Computed values

| crystal | space group | system | method | remark | result |
|---|---|---|---|---|---|
| α-quartz GeO2 | P3_121, #152 | Li_Ge center | DFT-HSE06 | - | highest stable charge state 3 e; lowest stable charge state q -3 e |
| ordered Mg0.25Zn0.75Se | P-43m, #215 | B_i center, ordered phase of the alloy | r2SCAN with HSE06 band edges | a lower state may be missing | highest stable charge state 3 e; lowest stable charge state q -1 e |
| CuAu-ordered GaAlAs2 | P-4m2 | Ce on Al's site, an ordered alloy | r2SCAN with HSE06 band edges | not checked against measurements | highest stable charge state 1 e; lowest stable charge state q 0.00 e |
| luzonite Ga3AlAs4 | P-43m | Mn on Al's site, an ordered alloy | r2SCAN with HSE06 band edges | this method missed its lab check | highest stable charge state 0.00 e; lowest stable charge state q -1 e |
| ordered Mg0.5Zn0.5Se | P-4m2, #115 | Si_Mg center, ordered phase of the alloy | r2SCAN+rVV10 with HSE06 band edges | a further charge may be stable | highest stable charge state 2 e; lowest stable charge state q 0.00 e |
| ordered In0.25Al0.75As | P-43m, #215 | Hf_Al center, ordered phase of the alloy | DD-RSH-CAM | a further charge may be stable; this method missed its lab check | highest stable charge state 1 e; lowest stable charge state q 0.00 e |
| ordered Ga0.5Al0.5Sb | P-4m2, #115 | K_i center, ordered phase of the alloy | r2SCAN+rVV10 with HSE06 band edges | a lower state may be missing | highest stable charge state 1 e; lowest stable charge state q 0.00 e |
| InAl3P4 | P-43m | Hf on In's site, an ordered alloy | DD-RSH-CAM | a further charge may be stable; this method missed its lab check | highest stable charge state 1 e; lowest stable charge state q 0.00 e |
| Ge4SeS3 | P-1 | C on S's site, an ordered alloy, on the 2i site with 3 Ge neighbours at a mean 2.43 Å | DD-RSH-CAM | a charge may not be stable; a further charge may be stable | highest stable charge state 4 e |
| Bi3SbTe6 | R-3m, #166 | Sn_Te center, chemically ordered alloy, 6c position with a first shell of 3 Bi at a mean radius of 3.07 Å | DFT-HSE06 | a charge may not be stable; a further charge may be stable; this method missed its lab check | highest stable charge state 4 e |
| zircon (ZrSiO4) | - | Re_Si center | DFT-HSE06 | a further charge may be stable | highest stable charge state 3 e |
| zinc-blende GaP | F-43m, #216 | K_Ga center | r2SCAN with HSE06 band edges | a further charge may be stable | highest stable charge state 0.00 e; lowest stable charge state q -2 e |
| N adatom on freestanding monolayer 1T-HfSe2 | - | - | dielectric-dependent range-separated hybrid r2SCAN | a further charge may be stable | most positive stable charge state 1 e; minimum stable defect charge q_min 0.00 e |
| Al7BN8 | Cm, #8 | Be_Al center, alloy with ordered site occupancy, 4b crystallographic site with 4 adjacent nitrogen atoms, 1.90 Å away on average | r2SCAN with HSE06 band edges | this method missed its lab check | highest stable charge state 2 e; lowest stable charge state q -1 e |
| cubic BAs | - | Nb_B center | DD-RSH-CAM | - | highest stable charge state 1 e |
| ferroelectric LiTaO3 | R3c | Ba on Li's site | DD-RSH-CAM | a further charge may be stable; this method missed its lab check | highest stable charge state 1 e; lowest stable charge state q 0.00 e |
| Al4Sb3As | P-43m | interstitial Cr, an ordered alloy | DFT-HSE06 | a lower state may be missing; a charge may not be stable; a further charge may be stable; this method missed its lab check | highest stable charge state 2 e |
| cubic TiSrO3 | Pm-3m, #221 | Rh_Ti center | DFT-HSE06 | - | highest stable charge state 2 e; lowest stable charge state q -1 e |
| HfZrO4 | Cmmm | interstitial Pd | DD-RSH-CAM | a further charge may be stable; a lower state may be missing; this method missed its lab check | highest stable charge state 4 e; lowest stable charge state q -2 e |
| YAl3N4 | Cm | Au on Y's site, an ordered alloy | DFT-HSE06 | - | highest stable charge state 2 e; lowest stable charge state q -2 e |
| wurtzite CdSe | P6_3mc, #186 | Bi_Cd center | DD-RSH-CAM | a further charge may be stable; a charge may not be stable | highest stable charge state 2 e |
| 3R-MoS2 | - | C_i center | DD-RSH-CAM | a lower state may be missing; this method missed its lab check | highest stable charge state 0.00 e; lowest stable charge state q -2 e |
| zinc-blende ZnSe | F-43m | interstitial O | DD-RSH-CAM | a lower state may be missing; this method missed its lab check | highest stable charge state 1 e |
| ordered In0.75Al0.25As | P-43m, #215 | Ag_Al center, ordered phase of the alloy | DFT-HSE06 | - | highest stable charge state 0.00 e; lowest stable charge state q -2 e |